Computed values

- BiSnBaNaO₆ in F4̄3m, No. 216: DFT (r2SCAN) (remark: doubtful: it includes the strain energy of another functional's geometry) ΔHf -1.83 eV/atom
- TiTa₂HfSi₄ in Pmmm, No. 47: PET-OMat-S (machine-learned potential) ΔHf -0.35 eV/atom
- ZnFeMn₂C in P4/mmm, No. 123: DFT (PBE) ΔHf -0.06 eV/atom
- Sn₂AuSb₂ in Aea2, No. 41: DFT (PBEsol) ΔHf -0.02 eV/atom
- GaB₅N₄P₂ in Amm2, No. 38: rev-vdW-DF2 ΔHf -0.03 eV/atom
- SnZn₅ in R32, No. 155: DFT (PBE) ΔHf 0.09 eV/atom
- Ni₄Co₂RuMn in Pmm2, No. 25: AM05 (remark: doubtful: it includes the strain energy of another functional's geometry) ΔHf 0.07 eV/atom
- MgGeN₂ in R3m, No. 160: DFT (PBE) ΔHf -0.36 eV/atom
- PtIrSi₂ in Pmm2, No. 25: PET-OMat-S (machine-learned potential) ΔHf -0.55 eV/atom
- In₂PAs in R3m, No. 160: DFT (PBEsol) ΔHf -0.21 eV/atom
- YSc₂N₃ in I4/mmm, No. 139: DFT (r2SCAN) (remark: doubtful: it includes the strain energy of another functional's geometry) ΔHf -2.08 eV/atom
- In₇Cu₄Sb in R3m, No. 160: SevenNet-0 (machine-learned potential) ΔHf 0.00 eV/atom